Computed values

DFT (PBE) predicts that orthorhombic FeSbI (Pmn21, no. 31) has a lowest optical phonon at the zone centre (negative if imaginary) of 90.80 cm⁻¹. PET-OMat-S (machine-learned potential) predicts that L12 PdAu3 (Pm-3m) (-1.5% uniaxial strain along [001]) (remark: without LO-TO splitting) has a top optical phonon of 160 cm⁻¹. MACE-MPA-0 (machine-learned potential) predicts that monoclinic HfWO4 (C2/m, no. 12) (remark: doubtful: it relaxed to a cell whose proportions differ from the given one's by over 8%) has a volume of 14.0 Å³ per atom. Stillinger-Weber (force field) predicts that monoclinic ordered CdSe0.5Te0.5 (P2, no. 3) has a volume of 29.1 Å³ per atom. As measured, CdS (P63mc) has a band gap of 2.45 eV (wurtzite). HSE06@PBE predicts that wurtzite cadmium(II) sulfide has a theoretical band gap of 2.11 eV. r2SCAN meta-GGA predicts that AuZnH2 (P4/mmm) has an energy of formation of 0.51 eV per atom. DFT (PBEsol) gives orthorhombic TaWO4 (Pmmm, no. 47) an energy of formation of -2.30 eV per atom. r2SCAN meta-GGA gives AlPS4 (P-42c) a theoretical band gap of 2.79 eV. PET-MAD-S 1.6 (machine-learned potential) gives cubic Ti4GeC3 (P-43m, no. 215) a longitudinal speed of sound in a polycrystal of 6.285 km/s, a transverse speed of sound in a polycrystal of 2.213 km/s and an elastic Debye temperature of 302.1 K. Experimentally, BiI (C2/m) has a formation enthalpy of -13.33 kcal/mol (298 K). vdW-DF-cx gives beta-bismuth(I) iodide (C2/m, no. 12) (started as C2/m (form 1)) (remark: doubtful: it includes the strain energy of another functional's geometry) an energy of formation of -0.51 eV per atom. When CuCl (F-43m) is measured, the band gap is 3.3 eV (approximate). PW91 gives zincblende copper monochloride a theoretical smallest direct gap of 0.553 eV. r2SCAN+rVV10 gives Mo2SeTe3 (P3m1) a volume of 24.4 Å³ per atom. DFT (PBEsol) gives a 2D form of ordered GeS0.5Se0.5 an ionization potential of 4.77 eV. HSE06 hybrid DFT predicts that NaHS (P21/m) (+3.6% shear strain between [001] and [010]) has a theoretical band gap of 4.43 eV. HSE06@PBE gives trigonal LiMgAlF6 (P312, no. 149) a theoretical band gap of 10.11 eV. AM05 predicts that cubic perovskite caesium germanium bromide has a volume of 33.9 Å³ per atom.